At the DFT (PBEsol) level, AgAlGeSe4 (I-4, no. 82) shows an effective mass of electrons of 0.16 mₑ.
According to TASK, O (C2/m, no. 12) (P = 6 GPa) has an effective mass of electrons of 1.27 mₑ.
According to sX-LDA, Na2GeN2 (C2/m, no. 12) has an effective mass of electrons of 0.29 mₑ.
According to DFT (PBEsol), Cu2ZnGa2S5 (Cm, no. 8) ((010) plane strained biaxially by +1.2%) has an effective mass of electrons of 0.12 mₑ.
According to rev-vdW-DF2, C6F6 (P21/c, no. 14) (remark: doubtful: the pseudopotential, basis or grid may have caused an error) has an effective mass of electrons of 1.12 mₑ.
At the DFT (LDA) level, SnGeSc4S8 (R3m) (on the lattice of SnGeSc4Se8) (remark: doubtful) shows an effective mass of electrons of 1.14 mₑ.
According to HLE16, Hg3Zn3Se5Te (P3m1) has an effective mass of electrons of 0.09 mₑ.
According to mBJ, alpha-cristobalite GeO2 (P41212, no. 92) has an effective mass of electrons of 0.61 mₑ.
At the MS2 level, Mg2SiO4 (P-3m1, no. 164) (ε_biax = -2.4% in the (0001) plane, all other strains zero) shows an effective mass of electrons of 0.41 mₑ.
According to hybrid DFT (HSE06), K2NaLaF6 (I4/m) (+1.5% biaxial strain in the (001) plane) has an effective mass of electrons of 0.57 mₑ.
At the hybrid DFT (HSE06) level, Cd2HgSnTe4 (P1, no. 1) shows an effective mass of electrons of 0.17 mₑ.
According to HSE12, PbHgZn2Te4 (P3m1) has an effective mass of electrons of 0.48 mₑ.
At the DFT (PBEsol) level, Sr2AuP (R3m) (on the lattice of Ba2AuP) shows an effective mass of electrons of 0.43 mₑ.
At the DFT (LDA) level, hexagonal MoTe2 shows an effective mass of electrons of 0.44 mₑ.
According to DFT (r2SCAN), ordered K0.75Na0.25NbO3 (Im-3m, no. 229) ((111) plane strained biaxially by -1.2%) (remark: doubtful: the result may have an error that comes from the set-up or the analysis) has an effective mass of electrons of 0.42 mₑ.
At the DFT (PBEsol) level, Ba2Bi2O5 (P21/c) (at 1.5 GPa) shows an effective mass of electrons of 0.57 mₑ.
According to DFT (PBEsol), Sr2CrF6 (Cmce, no. 64) has an effective mass of electrons of 0.83 mₑ.
According to DFT (PBEsol), ordered In0.25Ga0.375Al0.375P (P3m1, no. 156) has an effective mass of electrons of 0.19 mₑ.
At the mBEEF level, SrY2Cl8 (P4/mmm, no. 123) shows an effective mass of electrons of 1.17 mₑ.
At the DFT (PBEsol) level, Cu4ScInAl2S4Se4 (C2, no. 5) (ε_biax = +2% in the (100) plane, all other strains zero) shows an effective mass of electrons of 0.14 mₑ.
At the DFT (PBEsol) level, BaCaAl2O5 (Cm, no. 8) shows an effective mass of electrons of 0.45 mₑ.
According to DFT (r2SCAN), PbZrO3 (Pbam) (+3% biaxial strain in the (001) plane) has an effective mass of electrons of 0.39 mₑ.
According to r2SCAN-L, Hf2Te3OCl4 (Cm, no. 8) has an effective mass of electrons of 1.11 mₑ.
According to DFT (LDA), C2H2N6O4 (P21/c) (at 4 GPa) (remark: doubtful) has an effective mass of electrons of 4.94 mₑ.